First-principles data

Li4WO5 [I4] by HSE06 → net magnetic moment 0.00 μB per atom
ordered Rb$_{0.5}$K$_{0.25}$Na$_{0.25}$Te [P-6m2] by PBE → net magnetic moment 0.00 μB per atom
tetradymite-type Bi$_2$Te$_2$Se by r2SCAN+rVV10 → net magnetic moment 0.00 μB per atom
Na$_2$GeSeCl$_2$ [P2$_1$/m] by r2SCAN+rVV10 → net magnetic moment 0.00 μB per atom
LiPdPtBe [F-43m] by r2SCAN → net magnetic moment 0.00 μB per atom
KC$_8$ [P6/mmm] by r2SCAN → net magnetic moment 0.00 μB per atom
BaPtSi [P2$_1$3] by r2SCAN → net magnetic moment 0.00 μB per atom
Nd3TaO7 [Cmc21] by r2SCAN (remark: 4f moments left out) → net magnetic moment 0.00 μB per atom
Hg$_2$UO$_4$ [R-3m] by r2SCAN+rVV10 → net magnetic moment 0.00 μB per atom
NaCdSb [Pnma] by r2SCAN+rVV10 → net magnetic moment 0.00 μB per atom
Cs$_3$Mn$_2$GeCl$_9$ [P-3m1] by r2SCAN+rVV10 → net magnetic moment 0.00 μB per atom
Na4Mg2Bi2Sb3 [P4/nmm] by r2SCAN → net magnetic moment 0.00 μB per atom